DFT results

With DFT-r2SCAN, we obtain for Ti4V (I4/m) a ρ of 4.877 g cm⁻³, an avg. NN distance rNN of 2.648 Å, a unit-cell parameter a of 7.188 Å, a unit-cell parameter c of 3.194 Å and a mean bond length at the V site for 8-fold coordination of 2.648 Å.
Calculations on orthorhombic AuCuCoSn (Pmmm, #47) with DFT-r2SCAN yield a ρ of 12.30 g cm⁻³, an avg. NN distance rNN of 2.671 Å, a unit-cell parameter a of 3.652 Å, a cell length b of 3.898 Å and a unit-cell parameter c of 4.156 Å.
With DFT-r2SCAN, we obtain for tetragonal SrLaAu4Sn4 (P4/nmm, #129) (2/2 SL) a ρ of 9.939 g cm⁻³, an avg. NN distance rNN of 2.876 Å, a unit-cell parameter a of 4.702 Å, a unit-cell parameter c of 22.51 Å, a mean bond length at the Sr site for 16-fold coordination of 3.642 Å and a mean bond length at the La site for 16-fold coordination of 3.608 Å.
With DFT-r2SCAN, we obtain for monoclinic PtAuIn3 (P2/m, #10) (1/1 SL) a ρ of 11.48 g cm⁻³, an avg. NN distance rNN of 2.760 Å, a unit-cell parameter a of 5.752 Å, a cell length b of 4.531 Å, a unit-cell parameter c of 8.187 Å and a conventional unit cell angle β of 93.04 degrees.
With DFT-r2SCAN, we obtain for orthorhombic Pd2AlCu (Pmmm, #47) (3/3 SL) a ρ of 9.219 g cm⁻³, an avg. NN distance rNN of 2.561 Å, a unit-cell parameter a of 3.391 Å, a cell length b of 4.038 Å, a unit-cell parameter c of 11.97 Å and a mean bond length at the Cu site for 8-fold coordination of 2.633 Å.
Calculations on triclinic Zn2SnPbPBi2Sb (P1, #1) (2/2 SL) with DFT-PBEsol yield a ρ of 6.981 g cm⁻³, an avg. NN distance rNN of 2.536 Å, a unit-cell parameter a of 6.203 Å, a cell length b of 6.302 Å, a unit-cell parameter c of 12.51 Å and a mean bond length at the Sn site for 4-fold coordination of 2.812 Å.
Calculations on PtRhCo8 (P4/m) (1 + 1 superlattice) with DFT-PBEsol yield a ρ of 11.30 g cm⁻³, an avg. NN distance rNN of 2.452 Å, a unit-cell parameter a of 5.635 Å, a unit-cell parameter c of 3.559 Å, a mean bond length at the Rh site for 12-fold coordination of 2.522 Å and a mean bond length at the Pt site for 12-fold coordination of 2.546 Å.
With DFT-PBEsol, we obtain for rhombohedral Mg4Co2Zn3Cd3 (R-3m, #166) (2/2 SL) a ρ of 6.124 g cm⁻³, an avg. NN distance rNN of 2.680 Å, a unit-cell parameter a of 5.305 Å, a unit-cell parameter c of 49.96 Å, a mean bond length at the Zn site for 6-fold coordination of 2.592 Å and a mean bond length at the Cd site for 6-fold coordination of 2.668 Å.
With DFT-r2SCAN, we obtain for BaAuSi (P-6m2) a ρ of 7.380 g cm⁻³, an avg. NN distance rNN of 2.850 Å, a unit-cell parameter a of 4.339 Å, a unit-cell parameter c of 5.000 Å and a mean bond length at the Ba site for 12-fold coordination of 3.539 Å.
Calculations on Zn2SiGeP2Sb2 (P1) (1 + 1 superlattice) with DFT-HSE06 yield a ρ of 4.761 g cm⁻³, an avg. NN distance rNN of 2.385 Å, a unit-cell parameter a of 5.774 Å, a cell length b of 5.781 Å, a unit-cell parameter c of 6.867 Å and a mean bond length at the Si site for 4-fold coordination of 2.422 Å.
With DFT-r2SCAN, we obtain for trigonal Ti2SeS (P-3m1, #164) (2/2 SL) a ρ of 5.375 g cm⁻³, an avg. NN distance rNN of 2.521 Å, a unit-cell parameter a of 3.348 Å, a unit-cell parameter c of 13.16 Å, a mean bond length at the Se site for 6-fold coordination of 2.588 Å and a mean bond length at the S site for 6-fold coordination of 2.490 Å.
Calculations on hexagonal Fe4MnCoPt2 (P-6m2, #187) (1/1 SL) with DFT-PBEsol (remark: doubtful) yield a ρ of 12.41 g cm⁻³, an avg. NN distance rNN of 2.491 Å, a unit-cell parameter a of 2.612 Å, a unit-cell parameter c of 16.47 Å, a mean bond length at the Co site for 12-fold coordination of 2.536 Å and a mean bond length at the Mn site for 12-fold coordination of 2.527 Å.